| Crystal | Space group | Theory | Remark | Heat of formation [eV per atom] |
|---|---|---|---|---|
| Pb4CdS4Se | Cm | PET-MAD-S 1.6 (machine-learned potential) | - | -0.69 |
| Fe5Co2PtNi2 | P4mm, #99 | vdW-DF2 | doubtful: it includes the strain energy of another functional's geometry | 0.04 |
| ordered Cd0.5Hg0.5S | Cm, #8 | PET-OMat-S (machine-learned potential) | - | -0.38 |
| Zn6TeS2Se3 | C2, #5 | PET-OMAD-S+D3(BJ) (machine-learned potential) | - | -0.63 |